PBE+U gives Gd3Pd6Sb5 (space group Pmmn, orthorhombic) a volume of 21.5 Å³/atom.

DFT (r2SCAN) predicts that IrPtNi3Al5 (space group P4mm, tetragonal) ((001) plane strained biaxially by +2.4%) has a strain normal to the (001) plane of -3.137 %.

GFN1-xTB (tight binding) predicts that TaIr7 (space group Fm-3m, cubic) has a longitudinal speed of sound in a polycrystal of 4.534 km/s, a transverse speed of sound in a polycrystal of 2.680 km/s and an elastic Debye temperature of 360.6 K.

DFT (PBEsol) predicts that Mg2CdZnTe4 (space group I-42m, tetragonal) ((001) plane strained biaxially by -2%) has a theoretical smallest direct gap of 1.531 eV.